[HSE06 ΔSCF on r2SCAN+rVV10 geometries] NH2/NH-terminated β-Si3N4(0001) with 6.0 NH2 nm⁻² and 6.0 NH nm⁻², Zr atom (in C6H18N3Zr; bonded to 3 N, and to 2 N of the surface) of the adsorbed product of the step N-H* + Zr(NMe2)4 → N-Zr(NMe2)3* + HNMe2, coverage 0.67 per nm² (remark: its lab check passed, but had no case like this; its calibration, in a metal, may not carry over; the product may have lower forms; less sure for a transition metal in a compound): Zr 3d5/2 binding energy (referenced to the vacuum level of the adsorbate-free surface, calibrated to one measured line) = 184.18 eV
[binary-encounter-Bethe (BEB) theory on Hartree-Fock orbitals with an ωB97M-V threshold] gaseous Ru(PF3)3, name: tris(trifluorophosphine)ruthenium (remark: not checked against measurements; Hartree-Fock's electronic state may differ from DFT's; a ground state's spin is unsure): Maxwell-averaged electron ionisation rate coefficient ⟨σv⟩ at T_e = 2 eV = 3.9e-16 m³/s, Maxwell-averaged electron ionisation rate coefficient ⟨σv⟩ at T_e = 3 eV = 2.7e-15 m³/s, Maxwell-averaged electron ionisation rate coefficient ⟨σv⟩ at T_e = 5 eV = 1.7e-14 m³/s, Maxwell-averaged electron ionisation rate coefficient ⟨σv⟩ at T_e = 10 eV = 9.7e-14 m³/s
[rev-vdW-DF2 with HSE06 band edges] ScAl7N8 (Cm), Ta on Sc's site, an ordered alloy, with the pure elements as reservoirs (remark: not checked against measurements): energy of defect formation with the Fermi level at the gap centre = 1.97 eV, stable charge state q at midgap E_F = 2 e
[rev-vdW-DF2] NiCp2 adsorbed on Ni-terminated δ-Ni2Si(100) (axes b < a < c) (remark: this method missed its lab check): ΔE_ads (negative for stable adsorption) = -1.74 eV, formation energy (reference species: Ni(s), CH4(g), H2(g)) = 11.17 eV